Calculations on a neutral lithium self-interstitial in LiCrSSe (R3m) (relative to the pure elements, supercell of 28 atoms) with GGA-PBE yield a formation enthalpy of -0.06 eV.
With r2SCAN+rVV10, we obtain for a neutral Se vacancy (site 3 of 3) in MoWSSe3 (P3m1) (24-atom cell, from the pure elements) (remark: doubtful: it includes the strain energy of another functional's geometry) a formation enthalpy of 2.94 eV.